First-principles data

crystal & symmetry & case & method & remark & result \\
\hline
amorphous MoO$_3$ slab with a surface OH density of 4.1 per nm², modeling the native oxide on molybdenum & - & reaction MoCl5 → MoCl4* + Cl* at a full inhibitor layer of aniline (bound by aniline + OH* → C6H6N* + H2O; 2.7 per nm²), less one molecule per cell,, at a gas pressure of 10 Pa, in a 1.46 nm² simulation cell & transition-state theory on HSE06-D3(BJ)//r²SCAN+rVV10 & not checked against measurements; a structure isn't fully relaxed; from a constrained structure, not a true saddle; one patch of a glass that a learned potential made; with estimated vibrations & decadic logarithm of the rate coefficient in s⁻¹ for reaction out of the adsorbed state at 400 °C 4.8 \\
the reaction RuF5* + Zn* → RuF4* + ZnF* on Ru(0001) & - & - & rev-vdW-DF2 & this method missed its lab check; the saddle is only one stage's, and another may be higher; DFT didn't follow the whole path & activation barrier with respect to the separately adsorbed reactants 0.11 eV \\
a-In–Ga–Zn–O with cation ratio In:Ga:Zn = 2:1:2 & - & In atom (bonded to 6 O at 2.17 to 2.38 Å), melt-quench model no. 1, without defects & r²SCAN & such values missed their lab check, which had only other elements; a learned potential made the glass & ¹¹⁵In C_Q 180 MHz; asymmetry η$_Q$ of the quadrupole coupling tensor 0.70 \\
atomic Cl adsorbed on Si-terminated CoSi2(111) precovered with 2.0 Co(Cp) per nm² & - & surface cell area 1.49 nm² & rev-vdW-DF2 & this method missed its lab check on clean surfaces; the clean surface's cell may differ in width & ΔΔE_ads vs. clean surface (positive = weaker binding) -0.45 eV \\
CO adsorbed on W(110), with half a layer of O in threefold hollows (2×1) & - & coverage 0.88 per nm², intact & rev-vdW-DF2 & - & d$_{min}$(C_ads-W_surf) 2.02 Å \\
NbI5 & P-1 & - & RPBE//rev-vdW-DF2 & not checked against measurements; has imaginary modes & harmonic-phonon reaction enthalpy for formation from solid Nb and I2 gas (298 K, 1 bar) -0.409 eV atom⁻¹ \\
lanthanum iridium boride LaIr$_3$B$_2$ & P6/mmm & structure optimized with r2SCAN & r²SCAN + SOC & - & ballistic conductance per unit area across the (0001) plane 0.544 ×10¹⁵ S/m²; ballistic conductance per unit area across the (10$\bar{1}$0) plane 0.324 ×10¹⁵ S/m²; ballistic conductance per unit area across the (11$\bar{2}$0) plane 0.324 ×10¹⁵ S/m²; ballistic conductance per unit area across the (10$\bar{1}$1) plane 0.497 ×10¹⁵ S/m² \\
Al & Fm-3m & free-standing 2.3 nm thick (111) film, 10 atomic layers, 300 K, current along [10-1] & r²SCAN & not checked against measurements & width-normalized ballistic conductance at ΔE$_F$ = -0.2 eV 34.2 G₀/nm; width-normalized ballistic conductance at ΔE$_F$ = -0.1 eV 35.1 G₀/nm; width-normalized ballistic conductance at ΔE$_F$ = +0.1 eV 34.7 G₀/nm; width-normalized ballistic conductance at ΔE$_F$ = +0.2 eV 35.5 G₀/nm \\
nickel silicide NiSi & Pnma & vacancy-mediated Au diffusion, Si sublattice, paired with V_Si, lattice parameters b < a < c & PBEsol on r²SCAN geometries & not checked against measurements; activation energies built on it missed their lab check & activation energy for migration in the [010] direction 1.35 eV; upper bound on the migration barrier for three-dimensional diffusion 1.61 eV; maximum saddle-point energy of the dopant-moving jumps, with the lowest dopant–vacancy pair as zero 0.39 eV \\
4H-SiC & P6$_3$mc & Cd substituting for C, substitutional site 2b, coordination number 4 with Si ligands, mean bond length at the site 1.88 Å & r²SCAN with HSE06 band edges & - & zero-phonon line (ZPL) for electron capture at q = +2 1.59 eV; lattice relaxation energy for electron capture by the +2 charge state 0.22 eV; mean phonon energy of the q → q − 1 electron-capture transition with q = +2 78 meV; Huang–Rhys factor S (lower bound, electron capture, q = +2) 2.7; classical ΔE$_b$ for nonradiative electron capture at charge +2 2.19 eV; PL band width W(300 K) for electron capture by the +2 state 0.32 eV \\
α-Ga2O3 & R-3c & Bi on Ga's site & HSE06 & - & closest bismuth–oxygen distance, charge state +2 2.02 Å; off-center distance of the Bi dopant, charge state +2 0.02 Å; closest bismuth–oxygen distance, charge state 0 2.18 Å; off-center distance of the Bi dopant, charge state 0 0.27 Å \\
gas-phase ligand exchange NbH3Cp2 + SiH3N(CH3)2 → NbH2(N(CH3)2)Cp2 + SiH4 & - & - & PW6B95-D3(BJ)//ωB97X-D3(BJ) & not checked against measurements & enthalpy of activation at 298 K (singlet pathway, from separated reactants) 126.5 kJ mol⁻¹ \\
free-standing (101) slab of polar orthorhombic (Pca21) Hf$_{0.5}$Zr$_{0.5}$O$_2$ with 10 cation layers & - & polarization along the c axis, alternating Hf/Zr layers, bare surfaces & r²SCAN on r²SCAN+rVV10 geometries & not checked against measurements & ΔE$_{bulk}$ of the parent phase relative to the m-phase (P21/c) 54.6 meV per cation; vacuum level offset ΔE$_{vac}$ (positive polar face minus negative polar face) -2.77 eV \\
RhCl(PF3)2 adsorbed on Si-terminated MnP-type RhSi(011) (axes b < a < c) & - & - & RPBE//rev-vdW-DF2 & the same calculation in rev-vdW-DF2 missed its lab check & E$_{ad}$ (negative = bound) -2.48 eV; formation energy relative to Rh(s), HCl(g), HF(g), PH$_3$(g) and H$_2$(g) -4.60 eV \\
CClI$_2$ + Cl⁺ + 2e⁻ channel in the electron ionization of gas-phase CCl$_2$I$_2$ & - & - & PBE0-D3(BJ)//ωB97X-D3(BJ) & - & 0 K thermochemical threshold energy 15.70 eV \\
gaseous ReO2(NMe2) & - & name: (dimethylamido)dioxorhenium & binary-encounter-Bethe (BEB) theory on Hartree-Fock orbitals with an ωB97M-V threshold & not checked against measurements; Hartree-Fock's electronic state may differ from DFT's & electron-impact ionisation rate coefficient for Maxwellian electrons at kT = 2 eV 3.4e-16 m³/s; electron-impact ionisation rate coefficient for Maxwellian electrons at kT = 3 eV 2.4e-15 m³/s; electron-impact ionisation rate coefficient for Maxwellian electrons at kT = 5 eV 1.6e-14 m³/s; electron-impact ionisation rate coefficient for Maxwellian electrons at kT = 10 eV 8.5e-14 m³/s \\
NiO + I⁺ + 2e⁻ channel in the electron ionization of gas-phase NiOI & - & - & r²SCAN-D4//ωB97X-D3(BJ) & not checked against measurements; includes a large, rough spin-orbit shift & 0 K thermochemical threshold energy 12.95 eV \\
dangling bond of O3≡Si• type near the Si(001)/SiO$_2$ interface & - & 3.1 Å into the amorphous SiO2 from interface 1, total charge +1, reaction: Si-H + H on an anion → bare Si + H2 & r²SCAN & one path at one site in one model; the H2 is bound to the site; only H's modes are counted; the same calculation in HSE06 missed its lab check & ZPE correction to the forward barrier (H) -0.151 eV; ΔE$_{ZPE}$‡ (forward, D) -0.107 eV; zero-point shift of the backward barrier, protium -0.018 eV; zero-point correction to the reverse barrier with deuterium -0.013 eV; ZPE(final state) − ZPE(initial state), H isotope -0.133 eV; zero-point vibrational energy (ZPVE) correction to the energy of reaction, deuterium case -0.094 eV \\
alpha-quartz SiO2 & P3221 & interstitial F next to interstitial H, charge +1, spin 1/2, about C1 symmetry, nucleus: O with 2 Si at 1.62 Å, 2.86 Å from the atom with the most spin & r²SCAN on HSE06 geometries & HSE06, which gave the structure, may spread the hole too far; in a test radical the isotropic part was over 25% off the all-electron value & ¹⁷O A$_{iso}$ -5.95 MHz; axial component of the ¹⁷O hyperfine tensor, (A∥ − A$_{iso}$)/2 -3.57 MHz \\
wurtzite AlN & P6$_3$mc & C substituting for N, charge +1, spin 1, about C1 symmetry, nucleus: C with 4 Al at 1.97 to 2.15 Å, part of the defect and with the most spin & DD-PBE0 on HSE06 geometries & - & isotropic ¹³C hyperfine coupling constant 14.8 MHz; ¹³C anisotropic hyperfine parameter b (A∥ = a + 2b) -29.2 MHz; site spin magnetisation (Voronoi-cell integration) 1.239 electrons \\
V$_2$CAs MAX phase & - & structure optimized with r2SCAN & r²SCAN + SOC & - & ballistic conductance per unit area across the (0001) plane 0.751 ×10¹⁵ S/m²; ballistic conductance per unit area across the (10$\bar{1}$0) plane 0.592 ×10¹⁵ S/m²; ballistic conductance per unit area across the (11$\bar{2}$0) plane 0.591 ×10¹⁵ S/m²; ballistic conductance per unit area across the (10$\bar{1}$1) plane 0.600 ×10¹⁵ S/m² \\
neutral Se atom interacting with a neutral In atom in vacuum & - & lowest electronic state found, relative to the separated-atom limit & scalar-relativistic ωB97M-V & not checked against measurements & pair interaction energy at an interatomic distance of 0.8 Å 499.5 eV; pair interaction energy at an interatomic distance of 0.9 Å 304.8 eV; pair interaction energy at an interatomic distance of 1 Å 187.4 eV; pair interaction energy at an interatomic distance of 1.1 Å 117.5 eV; pair interaction energy at an interatomic distance of 1.2 Å 74.98 eV; pair interaction energy at an interatomic distance of 1.3 Å 48.25 eV \\
neutral Se atom interacting with a neutral Y atom in vacuum & - & lowest electronic state found, head-on collision, vs. center-of-mass energy & scalar-relativistic Hartree-Fock & not checked against measurements & minimum interatomic separation R$_{min}$ in a collision at 1 eV 1.945 Å; minimum interatomic separation R$_{min}$ in a collision at 3 eV 1.868 Å; minimum interatomic separation R$_{min}$ in a collision at 10 eV 1.696 Å; minimum interatomic separation R$_{min}$ in a collision at 30 eV 1.453 Å; minimum interatomic separation R$_{min}$ in a collision at 100 eV 1.140 Å; minimum interatomic separation R$_{min}$ in a collision at 300 eV 0.867 Å \\
a-In–Ga–Zn–O with cation ratio In:Ga:Zn = 2:2:1 & - & O atom (bonded to 2 In and 1 Ga; 3.90 Å from the defect) at interstitial H (charge -1; as H on metal; nearest metals Ga at 1.6 Å, In at 1.9 Å, Ga at 2.7 Å, Zn at 3.1 Å and Ga at 3.2 Å) & LAK on r²SCAN geometries & such values missed their lab check; a learned potential made the glass; usually not the lowest form at this charge & C_Q(¹⁷O) 3.43 MHz \\